crystal  case  method  remark  isotropic hyperfine parameter a for ²⁷Al [MHz]  b(²⁷Al) = (A∥ − A_iso)/2 [MHz]
corundum (Al2O3)  Cl–vacancy complex (Cl_O–V_Al), charge -1, spin 1/2, about C1 symmetry, nucleus: Al with 6 O at 1.76 to 2.08 Å, 1.95 Å from the atom with the most spin  r2SCAN on HSE06 geometries  the isotropic part lacks core polarization  -14.8  0.82